Relaxed structures from a DFT study of the reaction O-Ni(C5H5)* + H2S → O-Ni(SH)* + CpH (co-reactant's ligand exchange; following O-H* + NiCp2 → O-Ni(C5H5)* + CpH; the grafted Ni is bonded to one O of the surface) on α-cristobalite SiO2(101) with 4.9 single silanols per nm²

They can include metastable forms and reference structures, such as a clean host or a free molecule. Learned potentials proposed many of the starting structures, and made any amorphous part.

A slab (C5H22NiO64SSi32), relaxed in r2SCAN+rVV10 with the first 40 atoms held:
125
Lattice="12.8567 0 0 -2.0524 12.6918 0 0 0 25" pbc="T T F"
H 7.08 2.814 6
H 3.353 5.987 6
H -0.375 9.16 6
H 8.755 12.333 6
H 1.73 0.184 6.474
H 10.859 3.357 6.474
H 7.132 6.53 6.474
H 3.405 9.703 6.474
O 5.86 1.102 7.332
O 2.133 4.275 7.332
O 11.262 7.448 7.332
O 7.535 10.621 7.332
Si 6.589 2.542 7.355
Si 2.862 5.715 7.355
Si -0.866 8.888 7.355
Si 8.264 12.061 7.355
Si 2.254 0.294 7.843
O 9.266 0.518 7.774
Si 11.383 3.467 7.843
O 5.539 3.691 7.774
Si 7.656 6.64 7.843
O 1.812 6.864 7.774
Si 3.929 9.813 7.843
O 10.942 10.037 7.774
O 0 2.816 7.898
O 9.129 5.989 7.898
O 5.402 9.162 7.898
O 1.675 12.335 7.898
Si 5.232 0.017 8.345
O 2.383 1.84 8.29
Si 1.505 3.19 8.345
O 11.512 5.013 8.29
Si 10.634 6.363 8.345
O 7.785 8.186 8.29
Si 6.907 9.536 8.345
O 4.058 11.358 8.29
O 7.806 2.577 8.414
O 4.078 5.75 8.414
O 0.351 8.923 8.414
O 9.48 12.096 8.414
Si 5.378 4.89 8.848
Si 9.104 1.718 8.858
O 10.407 2.675 8.863
O 6.677 5.85 8.863
Si 1.651 8.064 8.852
O 2.953 9.02 8.864
Si 10.785 11.239 8.859
O -0.776 12.2 8.862
O 5.227 0.703 9.795
O 1.516 3.836 9.823
O 10.657 7.012 9.82
O 6.887 10.177 9.829
O 5.194 4.285 10.334
O 1.464 7.478 10.347
O 8.918 1.159 10.364
O 10.648 10.673 10.371
Si 4.555 0.499 11.238
O 9.134 5.412 11.24
Si 9.953 6.809 11.25
O -0.006 2.237 11.25
Si 0.815 3.633 11.256
O 5.401 8.628 11.339
Si 6.216 10.032 11.291
O 1.73 11.763 11.254
O 3.518 1.703 11.545
O 8.964 8.049 11.547
O -0.181 4.869 11.56
O 5.248 11.276 11.608
Si 9.348 1.407 11.908
Si 5.637 4.554 11.867
Si 1.907 7.731 11.884
Si 11.079 10.931 11.917
O 5.755 6.138 12.143
O 10.815 0.797 12.205
O 9.488 2.986 12.233
O 7.102 3.962 12.183
O 3.367 7.114 12.191
O 2.03 9.304 12.203
O 5.728 0.586 12.33
O -0.304 10.379 12.272
O -1.714 12.508 12.252
Si 12.364 1.188 12.394
O 1.958 3.649 12.403
Si 8.65 4.355 12.379
O 11.098 6.82 12.396
Si 4.919 7.494 12.389
O 7.413 10.026 12.388
Si 1.271 10.713 12.408
Si 3.299 2.798 12.72
Si -0.426 5.965 12.729
Si 8.73 9.149 12.714
O 4.558 3.812 12.818
O 0.831 6.978 12.835
O 10.003 10.141 12.84
Si 4.945 12.366 12.798
O 8.289 0.672 12.878
O 8.904 5.036 13.842
O -0.235 1.867 13.856
O 5.168 8.007 13.918
O 1.672 11.344 13.858
H 2.645 11.48 13.981
O 2.974 2.053 14.133
O -0.768 5.212 14.134
H 6.081 8.235 14.146
O 8.389 8.38 14.114
O 4.479 11.673 14.147
H 0.677 1.82 14.176
H 9.821 5.007 14.153
H 8.717 7.478 14.212
H 3.434 1.227 14.319
H -0.394 4.334 14.272
H 7.848 11.828 14.514
H 4.062 8.84 15.322
C 7.368 11.781 15.481
H 8.525 1.141 15.648
H 2.691 10.188 15.677
Ni 5.335 11.22 15.748
C 8.685 0.172 16.095
H 7.777 9.71 16.168
S 3.787 9.725 16.316
C 7.326 10.674 16.343
C 6.145 12.423 17.336
C 6.509 11.047 17.459
H 7.605 0.298 18.036
H 6.245 10.401 18.284

A slab (C5H22NiO64SSi32), relaxed in r2SCAN+rVV10 with the first 40 atoms held:
125
Lattice="12.8567 0 0 -2.0524 12.6918 0 0 0 25" pbc="T T F"
H 7.08 2.814 6
H 3.353 5.987 6
H -0.375 9.16 6
H 8.755 12.333 6
H 1.73 0.184 6.474
H 10.859 3.357 6.474
H 7.132 6.53 6.474
H 3.405 9.703 6.474
O 5.86 1.102 7.332
O 2.133 4.275 7.332
O 11.262 7.448 7.332
O 7.535 10.621 7.332
Si 6.589 2.542 7.355
Si 2.862 5.715 7.355
Si -0.866 8.888 7.355
Si 8.264 12.061 7.355
Si 2.254 0.294 7.843
O 9.266 0.518 7.774
Si 11.383 3.467 7.843
O 5.539 3.691 7.774
Si 7.656 6.64 7.843
O 1.812 6.864 7.774
Si 3.929 9.813 7.843
O 10.942 10.037 7.774
O 0 2.816 7.898
O 9.129 5.989 7.898
O 5.402 9.162 7.898
O 1.675 12.335 7.898
Si 5.232 0.017 8.345
O 2.383 1.84 8.29
Si 1.505 3.19 8.345
O 11.512 5.013 8.29
Si 10.634 6.363 8.345
O 7.785 8.186 8.29
Si 6.907 9.536 8.345
O 4.058 11.358 8.29
O 7.806 2.577 8.414
O 4.078 5.75 8.414
O 0.351 8.923 8.414
O 9.48 12.096 8.414
Si 1.645 8.063 8.848
Si 9.102 1.719 8.856
O 10.408 2.672 8.865
Si 5.378 4.897 8.855
O 6.685 5.846 8.864
O 2.953 9.013 8.866
Si 10.784 11.24 8.854
O -0.775 12.199 8.863
O 5.234 0.668 9.817
O 1.544 3.806 9.834
O 10.65 6.993 9.829
O 6.969 10.153 9.832
O 1.391 7.467 10.326
O 8.884 1.167 10.359
O 5.185 4.376 10.373
O 10.63 10.678 10.363
O 5.498 8.495 11.243
Si 4.598 0.409 11.274
O 0.029 2.194 11.269
Si 0.876 3.576 11.278
O 9.236 5.32 11.29
Si 10.014 6.743 11.284
Si 6.288 9.909 11.271
O 1.777 11.674 11.26
O 3.573 1.609 11.629
O -0.117 4.807 11.595
O 8.983 7.938 11.631
O 5.268 11.123 11.552
Si 1.942 7.654 11.834
Si 9.364 1.317 11.897
Si 5.665 4.565 11.908
O 3.411 7.005 11.948
Si -1.75 10.899 11.897
O 10.844 0.698 12.076
O 7.135 3.93 12.116
O 2.087 9.218 12.2
O -0.285 10.289 12.178
O 9.48 2.874 12.345
O -1.67 12.462 12.295
O 5.79 0.434 12.358
Si 12.372 1.127 12.379
O 2.019 3.544 12.422
Si 8.684 4.275 12.403
O 5.775 6.112 12.378
O 11.188 6.772 12.393
Si 4.902 7.479 12.363
O 7.441 9.902 12.415
Si 1.285 10.61 12.389
Si 3.378 2.737 12.778
O 4.634 3.748 12.845
Si -0.347 5.911 12.758
O 0.934 6.89 12.847
Si 8.796 9.084 12.756
O 10.036 10.119 12.83
Si 5.007 12.185 12.759
O 8.34 0.511 12.853
O 4.97 8.18 13.823
O -0.256 1.727 13.874
O 8.964 4.887 13.892
H 4.757 9.123 13.896
O 1.577 11.208 13.868
H -0.381 2.671 14.024
H 8.634 5.775 14.077
H 2.518 11.245 14.113
O 4.662 11.381 14.095
O -0.602 5.142 14.173
O 8.668 8.292 14.176
O 3.285 2.067 14.257
H 2.512 1.519 14.426
H 11.328 5.12 14.438
H 6.852 1.92 14.693
H 8.115 11.519 14.883
H 8.895 8.769 14.978
H 5.171 1.084 15.157
H 6.468 9.464 15.497
C 7.471 11.459 15.748
Ni 5.399 12.038 15.692
S 6.366 1.264 15.771
C 6.584 10.37 16.076
H 9.764 0.756 16.697
C 7.245 12.474 16.683
C 5.883 10.685 17.27
C 6.234 12.012 17.607
H 5.168 10.057 17.775
H 5.838 12.584 18.433

A slab (C5H22NiO64SSi32), relaxed in r2SCAN+rVV10 with the first 40 atoms held:
125
Lattice="12.8567 0 0 -2.0524 12.6918 0 0 0 25" pbc="T T F"
H 7.08 2.814 6
H 3.353 5.987 6
H -0.375 9.16 6
H 8.755 12.333 6
H 1.73 0.184 6.474
H 10.859 3.357 6.474
H 7.132 6.53 6.474
H 3.405 9.703 6.474
O 5.86 1.102 7.332
O 2.133 4.275 7.332
O 11.262 7.448 7.332
O 7.535 10.621 7.332
Si 6.589 2.542 7.355
Si 2.862 5.715 7.355
Si -0.866 8.888 7.355
Si 8.264 12.061 7.355
Si 2.254 0.294 7.843
O 9.266 0.518 7.774
Si 11.383 3.467 7.843
O 5.539 3.691 7.774
Si 7.656 6.64 7.843
O 1.812 6.864 7.774
Si 3.929 9.813 7.843
O 10.942 10.037 7.774
O 0 2.816 7.898
O 9.129 5.989 7.898
O 5.402 9.162 7.898
O 1.675 12.335 7.898
Si 5.232 0.017 8.345
O 2.383 1.84 8.29
Si 1.505 3.19 8.345
O 11.512 5.013 8.29
Si 10.634 6.363 8.345
O 7.785 8.186 8.29
Si 6.907 9.536 8.345
O 4.058 11.358 8.29
O 7.806 2.577 8.414
O 4.078 5.75 8.414
O 0.351 8.923 8.414
O 9.48 12.096 8.414
Si 9.106 1.719 8.849
O 10.406 2.678 8.862
Si 5.378 4.889 8.852
O 6.678 5.849 8.863
Si 1.651 8.065 8.854
O 2.953 9.02 8.864
Si 10.784 11.24 8.854
O -0.776 12.2 8.862
O 5.252 0.697 9.797
O 1.519 3.835 9.824
O 10.637 7.004 9.827
O 6.879 10.173 9.831
O 8.933 1.126 10.34
O 5.199 4.285 10.341
O 1.458 7.495 10.354
O 10.638 10.669 10.362
Si 4.571 0.474 11.232
O 1.745 11.74 11.226
O -0.012 2.25 11.254
Si 0.825 3.637 11.261
O 9.119 5.428 11.287
Si 9.949 6.817 11.27
Si 6.21 10.012 11.295
O 5.441 8.588 11.35
O 3.521 1.674 11.52
O -0.158 4.878 11.574
O 8.974 8.065 11.585
O 5.21 11.234 11.617
Si 9.369 1.39 11.875
Si 5.642 4.531 11.881
Si 1.924 7.737 11.889
Si -1.763 10.937 11.896
O 10.831 0.777 12.2
O 9.507 2.972 12.173
O 7.107 3.929 12.195
O 5.755 6.106 12.188
O 3.379 7.105 12.16
O 2.053 9.307 12.226
O -0.295 10.365 12.231
O -1.678 12.516 12.218
O 5.727 0.558 12.345
Si 12.378 1.181 12.384
O 1.972 3.624 12.406
Si 8.656 4.325 12.389
O 11.108 6.826 12.402
Si 4.928 7.476 12.418
O 7.419 10.061 12.384
Si 1.275 10.709 12.392
Si 3.305 2.753 12.707
Si -0.411 5.98 12.736
Si 8.736 9.193 12.723
O 8.308 0.654 12.836
O 4.57 3.758 12.823
O 0.846 6.989 12.842
O 10.016 10.177 12.84
Si 4.959 12.345 12.797
O 1.615 11.395 13.834
O -0.227 1.827 13.863
O 8.923 4.918 13.884
O 5.141 8.001 13.935
O 2.999 1.961 14.102
O -0.764 5.234 14.144
H 2.559 11.376 14.089
H 3.308 1.047 14.153
H 0.691 1.801 14.168
H 9.853 4.95 14.151
H 6.056 8.071 14.23
O 8.375 8.497 14.157
O 4.636 11.668 14.196
H -0.331 4.394 14.325
H 8.877 7.723 14.426
H 7.727 12.08 14.628
H 5.75 2.162 14.779
H 6.847 10.432 15.124
C 6.145 1.719 15.681
Ni 5.222 12.599 15.722
S 7.164 11.582 15.754
H 8.125 2.692 15.893
H 4.513 0.282 16.277
C 7.387 1.995 16.261
C 5.483 0.709 16.483
C 7.53 1.115 17.385
C 6.316 0.382 17.566
H 8.399 1.052 18.025
H 4.059 12.361 18.349

A slab (C5H22NiO64SSi32, net moment 2 μB), relaxed in r2SCAN+rVV10 with the first 40 atoms held:
125
Lattice="12.8567 0 0 -2.0524 12.6918 0 0 0 25" pbc="T T F"
H 7.08 2.814 6
H 3.353 5.987 6
H -0.375 9.16 6
H 8.755 12.333 6
H 1.73 0.184 6.474
H 10.859 3.357 6.474
H 7.132 6.53 6.474
H 3.405 9.703 6.474
O 5.86 1.102 7.332
O 2.133 4.275 7.332
O 11.262 7.448 7.332
O 7.535 10.621 7.332
Si 6.589 2.542 7.355
Si 2.862 5.715 7.355
Si -0.866 8.888 7.355
Si 8.264 12.061 7.355
Si 2.254 0.294 7.843
O 9.266 0.518 7.774
Si 11.383 3.467 7.843
O 5.539 3.691 7.774
Si 7.656 6.64 7.843
O 1.812 6.864 7.774
Si 3.929 9.813 7.843
O 10.942 10.037 7.774
O 0 2.816 7.898
O 9.129 5.989 7.898
O 5.402 9.162 7.898
O 1.675 12.335 7.898
Si 5.232 0.017 8.345
O 2.383 1.84 8.29
Si 1.505 3.19 8.345
O 11.512 5.013 8.29
Si 10.634 6.363 8.345
O 7.785 8.186 8.29
Si 6.907 9.536 8.345
O 4.058 11.358 8.29
O 7.806 2.577 8.414
O 4.078 5.75 8.414
O 0.351 8.923 8.414
O 9.48 12.096 8.414
Si 1.644 8.064 8.847
Si 9.105 1.719 8.855
O 10.407 2.674 8.864
Si 5.377 4.896 8.86
O 6.683 5.846 8.864
O 2.954 9.011 8.867
Si 10.783 11.239 8.853
O -0.775 12.198 8.862
O 5.26 0.645 9.829
O 1.531 3.825 9.826
O 10.648 6.998 9.826
O 6.959 10.156 9.831
O 1.372 7.486 10.329
O 8.91 1.15 10.355
O 5.18 4.379 10.381
O 10.622 10.671 10.358
O 0.033 2.166 11.213
O 5.468 8.502 11.23
O 1.744 11.654 11.228
Si 4.597 0.375 11.272
Si 0.844 3.569 11.256
O 9.203 5.33 11.257
Si 9.984 6.751 11.271
Si 6.274 9.913 11.266
O 3.581 1.588 11.606
O -0.168 4.779 11.591
O 8.968 7.958 11.611
O 5.261 11.128 11.568
Si 1.891 7.662 11.848
Si 9.35 1.346 11.901
Si 5.621 4.567 11.931
Si 11.072 10.896 11.899
O 3.362 7.019 11.967
O 10.833 0.754 12.16
O 7.099 3.971 12.169
O 2.039 9.22 12.249
O -0.319 10.29 12.198
O 9.448 2.91 12.299
Si 4.858 7.494 12.346
O -1.684 12.465 12.271
O 5.737 0.358 12.412
Si 12.381 1.143 12.369
O 1.994 3.554 12.394
Si 8.653 4.311 12.399
O 5.706 6.119 12.396
O 11.151 6.768 12.39
O 7.409 9.89 12.422
Si 1.246 10.622 12.383
Si 3.328 2.709 12.747
Si -0.398 5.89 12.748
O 8.312 0.541 12.839
O 4.576 3.733 12.844
O 0.878 6.88 12.839
Si 8.77 9.077 12.771
O 9.99 10.136 12.826
Si 5.013 12.18 12.791
O -0.249 1.853 13.823
O 4.91 8.246 13.794
H 4.936 9.218 13.777
O 1.555 11.289 13.841
O 8.868 5.002 13.86
H 2.497 11.306 14.079
O 4.74 11.36 14.138
H 0.652 1.799 14.17
O 2.992 1.98 14.166
O -0.744 5.149 14.156
H 9.783 5.065 14.167
O 8.669 8.378 14.229
H 3.35 1.096 14.299
H -0.451 4.236 14.255
H 8.413 7.45 14.254
H 8.242 11.935 14.407
H 8.874 1.264 15.439
C 7.79 11.954 15.387
H 4.08 8.857 15.659
Ni 5.758 11.283 15.738
C 9.092 0.329 15.931
H 8.253 9.92 16.182
C 7.783 10.881 16.326
S 4.15 9.768 16.655
C 6.564 12.618 17.214
H 4.939 8.975 17.398
C 7.051 11.308 17.466
H 8.01 0.519 17.881
H 6.861 10.723 18.353

A slab (C5H20NiO64Si32, net moment 2 μB), relaxed in r2SCAN+rVV10 with the first 40 atoms held:
122
Lattice="12.8567 0 0 -2.0524 12.6918 0 0 0 25" pbc="T T F"
H 7.08 2.814 6
H 3.353 5.987 6
H -0.375 9.16 6
H 8.755 12.333 6
H 1.73 0.184 6.474
H 10.859 3.357 6.474
H 7.132 6.53 6.474
H 3.405 9.703 6.474
O 5.86 1.102 7.332
O 2.133 4.275 7.332
O 11.262 7.448 7.332
O 7.535 10.621 7.332
Si 6.589 2.542 7.355
Si 2.862 5.715 7.355
Si -0.866 8.888 7.355
Si 8.264 12.061 7.355
Si 2.254 0.294 7.843
O 9.266 0.518 7.774
Si 11.383 3.467 7.843
O 5.539 3.691 7.774
Si 7.656 6.64 7.843
O 1.812 6.864 7.774
Si 3.929 9.813 7.843
O 10.942 10.037 7.774
O 0 2.816 7.898
O 9.129 5.989 7.898
O 5.402 9.162 7.898
O 1.675 12.335 7.898
Si 5.232 0.017 8.345
O 2.383 1.84 8.29
Si 1.505 3.19 8.345
O 11.512 5.013 8.29
Si 10.634 6.363 8.345
O 7.785 8.186 8.29
Si 6.907 9.536 8.345
O 4.058 11.358 8.29
O 7.806 2.577 8.414
O 4.078 5.75 8.414
O 0.351 8.923 8.414
O 9.48 12.096 8.414
Si 9.107 1.72 8.846
Si 10.776 11.239 8.847
O 10.408 2.676 8.863
Si 5.378 4.895 8.853
O 6.682 5.847 8.864
Si 1.647 8.066 8.855
O 2.954 9.016 8.865
O -0.774 12.19 8.866
O 5.273 0.614 9.847
O 1.544 3.811 9.834
O 10.651 7.003 9.825
O 6.945 10.164 9.827
O 8.923 1.131 10.333
O 10.535 10.678 10.34
O 5.188 4.341 10.361
O 1.424 7.507 10.355
O 0.101 2.107 11.223
Si 4.643 0.347 11.307
Si 0.885 3.524 11.273
O 9.232 5.334 11.264
Si 10.012 6.752 11.282
O 5.481 8.519 11.262
Si 6.289 9.926 11.277
O 1.776 11.64 11.291
O 3.622 1.565 11.635
O -0.138 4.716 11.633
O 8.996 7.95 11.644
O 5.287 11.144 11.602
Si 9.413 1.345 11.858
Si 5.692 4.54 11.888
Si 1.934 7.663 11.885
Si 11.083 10.837 11.851
O 3.414 7.041 12.026
O -0.316 10.17 11.965
O 10.878 0.698 12.092
O 7.157 3.904 12.099
O 9.558 2.91 12.227
Si 12.421 1.07 12.35
O 5.791 6.095 12.314
O 2.04 9.209 12.347
O -1.628 12.395 12.281
O 2.039 3.492 12.41
Si 8.703 4.274 12.375
O 11.198 6.747 12.381
Si 4.935 7.465 12.369
O 7.455 9.918 12.397
Si 1.193 10.584 12.38
O 5.772 0.338 12.462
O 8.357 0.608 12.817
Si 3.411 2.709 12.752
O 4.649 3.739 12.84
Si -0.363 5.862 12.759
O 0.925 6.833 12.841
Si 8.787 9.085 12.785
O 10.052 10.09 12.845
Si 5.088 12.217 12.812
O -0.27 1.763 13.824
O 8.85 4.894 13.867
O 5.14 8.084 13.858
O 1.279 11.194 13.877
H 4.886 9.003 14.013
H 1.23 12.146 14.003
H 0.589 1.655 14.247
O 3.186 1.969 14.198
H 9.74 5.104 14.174
O -0.712 5.151 14.183
O 5.025 11.463 14.219
H -0.448 4.23 14.279
O 8.648 8.444 14.266
H 7.907 7.846 14.401
H 9.06 11.48 14.739
H 3.813 2.172 14.895
H 10.044 1.187 15.31
Ni 6.295 11.566 15.483
C 8.414 11.705 15.574
C 9.903 0.281 15.88
H 8.166 9.713 16.539
C 7.934 10.766 16.53
C 9.071 0.129 17.024
C 7.071 11.457 17.427
H 8.479 0.905 17.484
H 6.533 11.019 18.253

A slab (H16NiO64SSi32, net moment 2 μB), relaxed in r2SCAN+rVV10 with the first 40 atoms held:
114
Lattice="12.8567 0 0 -2.0524 12.6918 0 0 0 25" pbc="T T F"
H 7.08 2.814 6
H 3.353 5.987 6
H -0.375 9.16 6
H 8.755 12.333 6
H 1.73 0.184 6.474
H 10.859 3.357 6.474
H 7.132 6.53 6.474
H 3.405 9.703 6.474
O 5.86 1.102 7.332
O 2.133 4.275 7.332
O 11.262 7.448 7.332
O 7.535 10.621 7.332
Si 6.589 2.542 7.355
Si 2.862 5.715 7.355
Si -0.866 8.888 7.355
Si 8.264 12.061 7.355
Si 2.254 0.294 7.843
O 9.266 0.518 7.774
Si 11.383 3.467 7.843
O 5.539 3.691 7.774
Si 7.656 6.64 7.843
O 1.812 6.864 7.774
Si 3.929 9.813 7.843
O 10.942 10.037 7.774
O 0 2.816 7.898
O 9.129 5.989 7.898
O 5.402 9.162 7.898
O 1.675 12.335 7.898
Si 5.232 0.017 8.345
O 2.383 1.84 8.29
Si 1.505 3.19 8.345
O 11.512 5.013 8.29
Si 10.634 6.363 8.345
O 7.785 8.186 8.29
Si 6.907 9.536 8.345
O 4.058 11.358 8.29
O 7.806 2.577 8.414
O 4.078 5.75 8.414
O 0.351 8.923 8.414
O 9.48 12.096 8.414
Si 1.645 8.065 8.847
Si 9.104 1.718 8.86
O 10.407 2.674 8.862
Si 5.378 4.897 8.859
O 6.682 5.849 8.863
O 2.955 9.012 8.866
Si 10.781 11.24 8.851
O -0.775 12.195 8.862
O 5.245 0.612 9.849
O 1.52 3.826 9.825
O 10.622 7.008 9.826
O 7.012 10.145 9.828
O 1.39 7.49 10.334
O 8.903 1.156 10.357
O 5.183 4.394 10.383
O 10.6 10.665 10.35
O 0.037 2.159 11.222
O 9.193 5.315 11.244
O 5.405 8.536 11.159
Si 6.203 9.951 11.194
Si 4.587 0.371 11.306
Si 0.834 3.569 11.259
Si 9.959 6.74 11.268
O 1.67 11.685 11.269
O 5.244 11.211 11.399
O 3.629 1.632 11.638
O -0.183 4.781 11.589
O 8.916 7.932 11.629
Si 9.332 1.333 11.913
Si 5.624 4.606 11.931
Si 1.865 7.684 11.864
Si 11.034 10.886 11.895
O 3.346 7.065 12.042
O 10.823 0.757 12.143
O 7.09 4 12.188
O -0.37 10.256 12.199
O 9.423 2.9 12.314
O 5.732 6.179 12.349
Si 4.86 7.528 12.31
O 2.012 9.243 12.262
O -1.712 12.447 12.276
Si 12.367 1.138 12.377
O 1.989 3.575 12.388
Si 8.652 4.31 12.409
O 11.125 6.776 12.386
O 7.299 9.901 12.421
Si 1.186 10.632 12.409
O 5.708 0.289 12.468
Si -0.425 5.891 12.745
Si 8.696 9.084 12.735
O 8.292 0.512 12.827
Si 3.336 2.76 12.764
O 0.846 6.891 12.834
O 9.925 10.115 12.795
Si 5.017 12.121 12.759
O 4.561 3.815 12.852
O 5.004 8.353 13.741
O -0.258 1.852 13.823
O 8.891 5.034 13.849
H 4.325 9.043 13.853
O 1.446 11.264 13.884
O 4.888 11.131 13.991
H 0.626 1.762 14.203
O 2.99 2.067 14.193
H 9.793 5.006 14.197
O -0.783 5.161 14.152
O 8.337 8.467 14.201
H 2.362 11.245 14.192
H -0.439 4.272 14.3
H 3.463 1.267 14.441
H 8.421 7.52 14.362
Ni 6.398 9.94 14.45
S 7.182 10.727 16.268
H 6.319 11.755 16.347

A slab (H16NiO64SSi32), relaxed in r2SCAN+rVV10 with the first 40 atoms held:
114
Lattice="12.8567 0 0 -2.0524 12.6918 0 0 0 25" pbc="T T F"
H 7.08 2.814 6
H 3.353 5.987 6
H -0.375 9.16 6
H 8.755 12.333 6
H 1.73 0.184 6.474
H 10.859 3.357 6.474
H 7.132 6.53 6.474
H 3.405 9.703 6.474
O 5.86 1.102 7.332
O 2.133 4.275 7.332
O 11.262 7.448 7.332
O 7.535 10.621 7.332
Si 6.589 2.542 7.355
Si 2.862 5.715 7.355
Si -0.866 8.888 7.355
Si 8.264 12.061 7.355
Si 2.254 0.294 7.843
O 9.266 0.518 7.774
Si 11.383 3.467 7.843
O 5.539 3.691 7.774
Si 7.656 6.64 7.843
O 1.812 6.864 7.774
Si 3.929 9.813 7.843
O 10.942 10.037 7.774
O 0 2.816 7.898
O 9.129 5.989 7.898
O 5.402 9.162 7.898
O 1.675 12.335 7.898
Si 5.232 0.017 8.345
O 2.383 1.84 8.29
Si 1.505 3.19 8.345
O 11.512 5.013 8.29
Si 10.634 6.363 8.345
O 7.785 8.186 8.29
Si 6.907 9.536 8.345
O 4.058 11.358 8.29
O 7.806 2.577 8.414
O 4.078 5.75 8.414
O 0.351 8.923 8.414
O 9.48 12.096 8.414
Si 9.109 1.722 8.847
Si 1.642 8.062 8.846
Si 10.783 11.241 8.846
O 10.405 2.683 8.858
Si 5.377 4.892 8.859
O 6.677 5.853 8.862
O 2.956 9.008 8.868
O -0.774 12.195 8.864
O 1.541 3.854 9.811
O 10.589 7.041 9.823
O 6.958 10.095 9.847
O 5.286 0.614 9.854
O 8.965 1.126 10.333
O 1.348 7.475 10.316
O 5.207 4.323 10.36
O 10.608 10.667 10.351
O 0.078 2.199 11.205
Si 4.668 0.373 11.331
Si 0.881 3.603 11.254
O 9.165 5.441 11.313
Si 9.989 6.823 11.305
Si 6.222 10.012 11.265
O 1.797 11.666 11.291
O 5.303 11.306 11.431
O 5.484 8.612 11.52
O -0.138 4.804 11.604
O 3.667 1.603 11.658
O 3.408 6.971 11.823
Si 1.943 7.637 11.811
O 8.997 8.049 11.754
Si 9.443 1.398 11.857
Si 5.689 4.552 11.895
Si -1.695 10.93 11.851
O 10.908 0.765 12.134
O 9.578 2.98 12.147
O 7.156 3.928 12.137
O -0.264 10.252 12.103
O 2.112 9.195 12.195
O -1.578 12.494 12.195
O 5.8 6.122 12.258
Si 12.456 1.155 12.351
O 2.049 3.584 12.369
Si 8.699 4.313 12.394
O 11.201 6.834 12.372
Si 4.841 7.414 12.429
O 7.445 10.156 12.378
Si 1.297 10.574 12.379
O 5.78 0.332 12.515
Si -0.363 5.932 12.745
Si 8.794 9.293 12.739
O 8.37 0.681 12.81
Si 3.384 2.756 12.758
O 4.635 3.774 12.846
O 0.939 6.886 12.836
Si 5.142 12.247 12.775
O 10.09 10.216 12.852
O -0.155 1.815 13.818
O 8.917 4.88 13.895
O 1.495 11.151 13.885
O 4.568 7.818 13.953
H 0.755 1.784 14.146
O 5.206 11.309 14.06
O 2.999 2.088 14.194
H 9.827 4.92 14.215
O -0.753 5.233 14.162
O 8.239 8.92 14.259
Ni 6.651 10.18 14.335
H 2.354 10.983 14.288
H -0.333 4.395 14.381
H 3.528 1.346 14.502
H 5.128 8.3 14.584
H 8.787 8.674 15.009
S 6.118 9.647 16.31
H 5.073 10.478 16.454

A slab (H16NiO64SSi32, net moment 2 μB), relaxed in r2SCAN+rVV10 with the first 40 atoms held:
114
Lattice="12.8567 0 0 -2.0524 12.6918 0 0 0 25" pbc="T T F"
H 7.08 2.814 6
H 3.353 5.987 6
H -0.375 9.16 6
H 8.755 12.333 6
H 1.73 0.184 6.474
H 10.859 3.357 6.474
H 7.132 6.53 6.474
H 3.405 9.703 6.474
O 5.86 1.102 7.332
O 2.133 4.275 7.332
O 11.262 7.448 7.332
O 7.535 10.621 7.332
Si 6.589 2.542 7.355
Si 2.862 5.715 7.355
Si -0.866 8.888 7.355
Si 8.264 12.061 7.355
Si 2.254 0.294 7.843
O 9.266 0.518 7.774
Si 11.383 3.467 7.843
O 5.539 3.691 7.774
Si 7.656 6.64 7.843
O 1.812 6.864 7.774
Si 3.929 9.813 7.843
O 10.942 10.037 7.774
O 0 2.816 7.898
O 9.129 5.989 7.898
O 5.402 9.162 7.898
O 1.675 12.335 7.898
Si 5.232 0.017 8.345
O 2.383 1.84 8.29
Si 1.505 3.19 8.345
O 11.512 5.013 8.29
Si 10.634 6.363 8.345
O 7.785 8.186 8.29
Si 6.907 9.536 8.345
O 4.058 11.358 8.29
O 7.806 2.577 8.414
O 4.078 5.75 8.414
O 0.351 8.923 8.414
O 9.48 12.096 8.414
Si 1.645 8.065 8.846
Si 9.104 1.718 8.86
O 10.407 2.674 8.862
Si 5.378 4.897 8.858
O 6.682 5.849 8.863
O 2.955 9.012 8.866
Si 10.781 11.24 8.852
O -0.775 12.195 8.862
O 5.241 0.614 9.849
O 1.518 3.827 9.825
O 10.627 7.009 9.825
O 7.014 10.139 9.831
O 1.39 7.487 10.332
O 8.905 1.161 10.359
O 5.181 4.396 10.383
O 10.601 10.664 10.351
O 0.032 2.163 11.222
O 9.189 5.319 11.239
O 5.394 8.543 11.162
Si 6.201 9.953 11.196
Si 4.581 0.377 11.305
Si 0.829 3.573 11.258
Si 9.956 6.743 11.262
O 1.661 11.692 11.273
O 5.252 11.22 11.395
O 3.626 1.641 11.637
O -0.187 4.785 11.586
O 8.913 7.939 11.611
Si 9.329 1.34 11.917
Si 5.621 4.611 11.929
Si 1.86 7.686 11.863
Si 11.03 10.887 11.897
O 3.34 7.066 12.05
O 10.82 0.764 12.152
O 7.086 4.005 12.188
O -0.375 10.259 12.207
O 9.419 2.907 12.317
O 5.73 6.185 12.346
Si 4.854 7.532 12.311
O 2.007 9.246 12.255
O -1.717 12.45 12.275
Si 12.365 1.142 12.379
O 1.984 3.58 12.388
Si 8.648 4.316 12.407
O 11.117 6.779 12.385
O 7.29 9.889 12.431
Si 1.182 10.635 12.412
O 5.704 0.296 12.464
Si -0.431 5.895 12.743
Si 8.695 9.078 12.732
O 8.288 0.519 12.828
Si 3.332 2.768 12.763
O 0.838 6.897 12.833
O 9.916 10.118 12.794
Si 5.013 12.128 12.754
O 4.557 3.823 12.852
O 4.999 8.354 13.745
O -0.252 1.855 13.825
O 8.885 5.051 13.843
H 4.307 9.031 13.863
O 1.449 11.258 13.888
O 4.873 11.132 13.979
O -0.788 5.164 14.15
H 0.636 1.771 14.196
O 2.983 2.079 14.194
H 9.784 5.018 14.197
O 8.37 8.43 14.192
H 2.369 11.249 14.187
H -0.445 4.275 14.297
H 8.418 7.471 14.3
H 3.486 1.307 14.468
Ni 6.373 9.94 14.454
S 7.049 10.79 16.284
H 8.037 9.914 16.545
